Calculated properties

HSE06 on r2SCAN geometries predicts that an O atom (bonded to 2 Ga and 1 Zn; 3.44 Å from the defect) at interstitial H (charge -1; as a hydroxyl; nearest metals In at 2.7 Å, In at 2.8 Å, Ga at 3.2 Å, In at 3.5 Å and Zn at 3.5 Å) in melt-quenched amorphous InGaZnO4 (quench rate 270 K/ps) (remark: such values missed their lab check; a learned potential made the glass; it may ionize in a larger cell; metals trap two of the electrons, and in HSE06 such forms are almost never as stable as charge +1) has a nuclear quadrupole coupling constant C_Q of ¹⁷O of 5.24 MHz.